DFT results

polar orthorhombic (Pca21) HfO2 with La on 6.25% of the cation sites and Nb on 6.25% of the cation sites, (001) film at 0% biaxial strain, one quasi-random Hf28La2Nb2O64 cell, uniform polarization reversal with oxygen crossing the cation planes, through Pbcm by PBEsol (remark: the same calculation in r2SCAN+rVV10 missed its lab check; real films switch at far lower fields) -> Ec,int from the path's maximum slope, forward direction 17.5 MV/cm, intrinsic coercive field for backward switching, from the steepest slope of the energy path 16.8 MV/cm
polar orthorhombic (Pca21) HfO2 with Y on 6.25% of the cation sites and Nb on 6.25% of the cation sites, (001) film at 0% biaxial strain, one quasi-random Hf28Y2Nb2O64 cell, uniform polarization reversal with oxygen crossing the cation planes, through Pbcm by r2SCAN+rVV10 (remark: this method missed its lab check; real films switch at far lower fields) -> Ec,int from the path's maximum slope, forward direction 17.4 MV/cm, intrinsic coercive field for backward switching, from the steepest slope of the energy path 17.3 MV/cm
polar orthorhombic (Pca21) HfO2 with La on 6.25% of the cation sites and Ta on 6.25% of the cation sites, (001)-oriented film at 0% epitaxial strain, biaxial, one Hf28La2Ta2O64 special quasirandom structure, uniform switching in which polar layers become spacers and vice versa by PBEsol (remark: the same calculation in r2SCAN+rVV10 missed its lab check; real films switch at far lower fields) -> Ec,int from the path's maximum slope, forward direction 12.3 MV/cm, intrinsic coercive field for backward switching, from the steepest slope of the energy path 11.3 MV/cm
Pca2₁ HfO2 with 6.25% Y on cation sites, compensated by vacancies on 1.56% of O sites, (111) film with εxx = εyy = +2% in the film plane, one Hf30Y2O63 SQS supercell, all polar units switched together via the tetragonal phase by r2SCAN+rVV10 (remark: this method missed its lab check; the tetragonal structure is distorted; real films switch at far lower fields) -> Ec,int from the path's maximum slope, forward direction 11.4 MV/cm, intrinsic coercive field for backward switching, from the steepest slope of the energy path 10.0 MV/cm
Pca2₁ ZrO2 with 6.25% Lu on cation sites, compensated by vacancies on 1.56% of O sites, (111) film with εxx = εyy = 0% in the film plane, one Zr30Lu2O63 SQS supercell, all polar units switched together via the tetragonal phase by LDA (remark: the same calculation in r2SCAN+rVV10 missed its lab check; real films switch at far lower fields) -> Ec,int from the path's maximum slope, forward direction 8.1 MV/cm, intrinsic coercive field for backward switching, from the steepest slope of the energy path 7.3 MV/cm
polar orthorhombic (Pca21) Hf0.5Zr0.5O2 with Sc on 3.12% of the cation sites and P on 3.12% of the cation sites, zero external stress, one special quasi-random Hf15Zr15ScPO64 cell, domain-wall-free switching with interchange of the spacer and polar layers by r2SCAN+rVV10 (remark: this method missed its lab check; real films switch at far lower fields) -> Ec,int from the path's maximum slope, forward direction 24.4 MV/cm, intrinsic coercive field for backward switching, from the steepest slope of the energy path 19.5 MV/cm
Ca-Ti co-doped wurtzite AlN with 16.7% Ca and 16.7% Ti on the cation sites, (0001) epitaxial film, biaxial strain of -3%, alloy modelled by one Al32Ca8Ti8N48 SQS, spatially uniform P reversal passing through hexagonal BN-like layers by LDA (remark: the same calculation in r2SCAN+rVV10 missed its lab check; real films switch at far lower fields) -> Ec,int from the path's maximum slope, forward direction 57.2 MV/cm, intrinsic coercive field for backward switching, from the steepest slope of the energy path 55.3 MV/cm
polar orthorhombic (Pca21) HfO2 with La on 6.25% of the cation sites and compensating vacancies on 1.56% of the O sites, (001) film at +1% biaxial strain, one quasi-random Hf30La2O63 cell, uniform polarization reversal through the tetragonal structure by r2SCAN+rVV10 (remark: this method missed its lab check; the tetragonal structure is no minimum here, so the path may pass by others; real films switch at far lower fields) -> Ec,int from the path's maximum slope, forward direction 13.0 MV/cm, intrinsic coercive field for backward switching, from the steepest slope of the energy path 10.0 MV/cm
Zn-Hf co-doped wurtzite AlN with 8.33% Zn and 8.33% Hf on the cation sites, (0001) epitaxial film, biaxial strain of -1%, alloy modelled by one Al40Zn4Hf4N48 SQS, spatially uniform P reversal passing through hexagonal BN-like layers by r2SCAN+rVV10 (remark: this method missed its lab check; real films switch at far lower fields) -> Ec,int from the path's maximum slope, forward direction 35.5 MV/cm, intrinsic coercive field for backward switching, from the steepest slope of the energy path 35.5 MV/cm
polar orthorhombic (Pca21) HfO2 with N on 1.56% of the anion sites and F on 1.56% of the anion sites, stress-free Hf32O62NF supercell, uniform polarization switching with interchange of the polar and nonpolar layers by PBEsol (remark: the same calculation in r2SCAN+rVV10 missed its lab check; another path to the same state is lower; real films switch at far lower fields) -> Ec,int from the path's maximum slope, forward direction 17.2 MV/cm, intrinsic coercive field for backward switching, from the steepest slope of the energy path 13.5 MV/cm
Pca2₁ Hf0.25Zr0.75O2 with 3.12% Ge on the cation sites, 0 GPa, one Zr24Hf7GeO64 quasirandom supercell, spatially uniform +P to −P switching, cross-plane oxygen motion through Pbcm by PBEsol (remark: the same calculation in r2SCAN+rVV10 missed its lab check; real films switch at far lower fields) -> Ec,int from the path's maximum slope, forward direction 14.8 MV/cm, intrinsic coercive field for backward switching, from the steepest slope of the energy path 15.0 MV/cm
Pca2₁ HfO2 with 12.5% Ce on the cation sites, biaxially strained (-2%) (111) film, single Hf28Ce4O64 SQS, coherent polarization reversal, O-crossing path through Pbcm (cation planes traversed) by LDA (remark: the same calculation in r2SCAN+rVV10 missed its lab check; real films switch at far lower fields) -> Ec,int from the path's maximum slope, forward direction 18.8 MV/cm, intrinsic coercive field for backward switching, from the steepest slope of the energy path 16.0 MV/cm
polar orthorhombic ZrO2 (No. 29) with 3.12% of the anions replaced by N and 1.56% of the O sites vacant to balance charge, (001) film strained +2% biaxially, Zr32O61N2 model cell, O migrating across the cation planes during uniform switching via Pbcm by LDA (remark: the same calculation in r2SCAN+rVV10 missed its lab check; real films switch at far lower fields) -> Ec,int from the path's maximum slope, forward direction 15.7 MV/cm, intrinsic coercive field for backward switching, from the steepest slope of the energy path 14.7 MV/cm
Pca2₁ ZrO2 with 12.5% Ti on the cation sites, (111) film with εxx = εyy = -2% in the film plane, one Zr28Ti4O64 SQS supercell, all polar units switched together via the tetragonal phase by PBEsol (remark: the same calculation in r2SCAN+rVV10 missed its lab check; the tetragonal structure is distorted; real films switch at far lower fields) -> Ec,int from the path's maximum slope, forward direction 11.1 MV/cm, intrinsic coercive field for backward switching, from the steepest slope of the energy path 9.5 MV/cm
Pca2₁ Hf0.5Zr0.5O2 with 3.12% Sr on cation sites, compensated by vacancies on 1.56% of O sites, (111)-oriented film at -1% epitaxial strain, biaxial, one Zr16Hf15SrO63 special quasirandom structure, uniform switching in which polar layers become spacers and vice versa by r2SCAN (remark: the same calculation in r2SCAN+rVV10 missed its lab check; real films switch at far lower fields) -> Ec,int from the path's maximum slope, forward direction 10.3 MV/cm, intrinsic coercive field for backward switching, from the steepest slope of the energy path 8.3 MV/cm
wurtzite-type ZnO with cadmium substituted on 25% of the cation sites, (0001) epitaxial film, biaxial strain of 0%, alloy modelled by one Zn36Cd12O48 SQS, spatially uniform P reversal passing through hexagonal BN-like layers by LDA (remark: the same calculation in r2SCAN+rVV10 missed its lab check; real films switch at far lower fields) -> Ec,int from the path's maximum slope, forward direction 33.4 MV/cm, intrinsic coercive field for backward switching, from the steepest slope of the energy path 32.8 MV/cm